First-principles data

With LDA, we obtain for MgZnS2 (space group Pnma) (remark: doubtful: it includes the strain energy of another functional's geometry) a ΔHf of -1.11 eV per atom.
Calculations on TiNiGe2 (space group P4/nmm) with HSE06 (remark: doubtful: it includes the strain energy of another functional's geometry) yield a ΔHf of -0.45 eV per atom.
Calculations on SbPS3 (space group Pmn21) with r2SCAN+D3(BJ) yield a ΔHf of -0.19 eV per atom.
With HSE06, we obtain for K2MnI2Cl4 (space group I4/mmm) a ΔHf of -1.32 eV per atom.